Calculated properties

formula  symmetry  system  functional  result
BaTiO3  P21/m  point defect Sc_Ba, substitution level 1/6  PBEsol+DMFT  maximum long-time d-shell magnetic moment in the paramagnetic phase 0.839 Bohr magnetons; largest unscreened (instantaneous) d-shell local moment 1.393 Bohr magnetons
NbC  P-6m2  -  PBEsol+DMFT  maximum long-time d-shell magnetic moment in the paramagnetic phase 0.122 Bohr magnetons; largest unscreened (instantaneous) d-shell local moment 1.660 Bohr magnetons; ratio of the quasiparticle effective mass to the band mass 1.083
YRuO3  Pnma  -  PBEsol+DMFT  maximum long-time d-shell magnetic moment in the paramagnetic phase 0.810 Bohr magnetons; largest unscreened (instantaneous) d-shell local moment 1.415 Bohr magnetons; ratio of the quasiparticle effective mass to the band mass 3.297
Ir3Co  Imm2  point defect Au_Co, substitution level 1/9  PBEsol+DMFT  maximum long-time d-shell magnetic moment in the paramagnetic phase 0.867 Bohr magnetons; largest unscreened (instantaneous) d-shell local moment 1.679 Bohr magnetons
half-Heusler HfRhAs  F-43m  neutral Rh interstitial, 24-atom cell  PBEsol+DMFT  maximum long-time d-shell magnetic moment in the paramagnetic phase 0.327 Bohr magnetons; largest unscreened (instantaneous) d-shell local moment 1.121 Bohr magnetons
Ni2FeTaO6  R3  -  PBEsol+DMFT  maximum long-time d-shell magnetic moment in the paramagnetic phase 4.738 Bohr magnetons; largest unscreened (instantaneous) d-shell local moment 4.763 Bohr magnetons
VSnS3Te  P3m1  -  PBEsol+DMFT  maximum long-time d-shell magnetic moment in the paramagnetic phase 1.219 Bohr magnetons; largest unscreened (instantaneous) d-shell local moment 2.123 Bohr magnetons
Cr2As (100) surface  P4/nmm  10.5 Å slab  PBEsol+DMFT  maximum long-time d-shell magnetic moment in the paramagnetic phase 3.947 Bohr magnetons; largest unscreened (instantaneous) d-shell local moment 4.097 Bohr magnetons